Simulation summary

We ran ωB97M-V//r2SCAN+rVV10 on the reaction In(CH3)3* → In vacancy + In(CH3)3(g) at a top In atom (originally bonded to 3 O and 3 F) on bixbyite-structure In2O3(111) fluorinated to 3.4 F per nm² (1.78 nm² cell) (remark: not checked against measurements; a state may be metastable) and found that its E_des(etch product) is 1.42 eV.